Simulation summary

r2SCAN meta-GGA gives B on Al's site at the Al core of the perfect 60° dislocation in aluminum arsenide (space group F-43m) (Burgers vector 1/2⟨110⟩, line along ⟨110⟩, glide plane (111), core structure: glide set, with a 5/7 ring and a single period, one defect per 16.1 Å of line) a nearest-neighbor distance of B at the dislocation core, charge state 0 of 2.03 Å, a Löwdin charge on B at the dislocation core in charge state 0 of -0.33 e, a core-centre distance of the minimum-energy site, charge 0 of 1.1 Å and an excess Voronoi volume of its most stable site in the clean dislocation core, for charge state 0 of 18.6 %.